DFT results

## trigonal BaLu2O3 (space group No. 164)
DFT-PBEsol results
heat of formation: -2.82 eV/atom

## monoclinic Zr2Ti2Se3S5 (space group No. 8)
HSE06+D3(BJ) results
heat of formation: -1.58 eV/atom